* orthorhombic NbS8P2(001) surface (Cmce), top layer S, then 2 S, from the bulk band edges: HSE06 ionization energy 5.98 eV
* Ba4ZrO6 (R-3c), (01-12) surface, ending in O over 2 Ba, from the bulk band edges: r2SCAN ionization energy 2.88 eV
* tetragonal Mg2SmH7(101) surface (P4_12_12), top layer 3 H, then H, from the bulk band edges: HSE06 (remark: 4f levels left out) ionization energy 5.92 eV
* trigonal Al2ScF9(01-11) surface (P-3m1), top layer half a plane of F, then F and ScAl2F6, from the bulk band edges: r2SCAN ionization energy 11.39 eV
* double perovskite WCoCa2O6(010) surface, top layer O, then O, from the bulk band edges: HSE06 ionization energy 6.81 eV
* tetragonal ordered BeTe0.5Se0.5(100) surface (P-4m2), top layer BeSe, then BeTe, from the bulk band edges: r2SCAN ionization energy 5.46 eV
* monoclinic Mn2LiO4(110) surface (C2/m), top layer Mn, then Li, from the bulk band edges: r²SCAN+U ionization energy 2.65 eV
* monoclinic NbS4(010) surface (C2/c), top layer S, then 2 S, from the bulk band edges: r²SCAN+rVV10 ionization energy 4.64 eV
* orthorhombic InSm3S6(010) surface (Pnnm), top layer Sm, then S and S, from the bulk band edges: HSE06 (remark: 4f levels left out) ionization energy 5.34 eV
* BaSr2V2O8 (R-3m), (10-11) surface, ending in half a plane of Ba over Sr, from the bulk band edges: HSE06 ionization energy 5.68 eV
* monoclinic La2SiO5(10-1) surface (C2/c), top layer half a plane of O, then O, from the bulk band edges: HSE06 ionization energy 6.84 eV
* orthorhombic YOF(201) surface (Pnma), top layer OF, then O, from the bulk band edges: r2SCAN ionization energy 6.88 eV
* monoclinic CaBa5Te6(10-1) surface (C2/m), top layer Te, then Ba5CaTe4, from the bulk band edges: r²SCAN+rVV10 ionization energy 4.56 eV
* monoclinic TaS4(10-1) surface (C2/c), top layer S, then 2 S and S, from the bulk band edges: HSE06 ionization energy 4.81 eV
* trigonal AgAsSeO6(10-10) surface (P312), top layer Se, then 2 O, from the bulk band edges: r2SCAN ionization energy 6.42 eV
* monoclinic Ag2TeO3(010) surface (P2_1/c), top layer O, then Ag, from the bulk band edges: r2SCAN ionization energy 6.39 eV
* rhombohedral NbCu3Te3Se(10-11) surface (R3m), top layer half a plane of Cu, then Te, from the bulk band edges: r²SCAN+rVV10 ionization energy 4.54 eV
* rhombohedral Pt2CaSr7O12(10-11) surface (R32), top layer Sr, then O, from the bulk band edges: HSE06 ionization energy 4.66 eV
* monoclinic TiCaF5(11-2) surface (C2/c), top layer F, then F and F, from the bulk band edges: HSE06 ionization energy 6.10 eV
* orthorhombic LiNO3·3H2O(110) surface (Cmcm), top layer half a plane of Li, then 2 O, from the bulk band edges: HSE06 ionization energy 8.48 eV
* tetragonal ordered Mg0.2Cd0.8Te(001) surface (I-4m2), top layer half a plane of Cd, then Te, Cd, Te, Cd, Te and Mg, from the bulk band edges: HSE06 ionization energy 5.61 eV
* tetragonal ZnCN2(110) surface (I-42d), top layer N, then C, from the bulk band edges: HSE06 ionization energy 7.49 eV
* tetragonal ordered In0.5Al0.5Sb(100) surface (P-4m2), top layer InSb, then AlSb, from the bulk band edges: HSE06 ionization energy 4.93 eV
* Ni5O6 (C2/m), (110) surface, ending in O over Ni, from the bulk band edges: HSE06 ionization energy 6.81 eV